Calculated properties

Compound & Case & Method & Length of the Si–P bond to the leaving group [angstrom] \\
\hline
the first intermediate in the aqueous cleavage of the Si-P bond of SiF3-PH2 (a cluster model of phosphorus-doped silicon) by HF & 3 further explicit waters, etchant at 1 mol/L, associative path; at this point: adduct & B3LYP-D4/C-PCM & 2.259 \\
the fourth intermediate in the aqueous cleavage of the Si-P bond of SiF3-PH2 (a cluster model of phosphorus-doped silicon) by water & 3 further explicit waters, in pure water, associative path; at this point: adduct & B3LYP-D4/C-PCM & 2.621 \\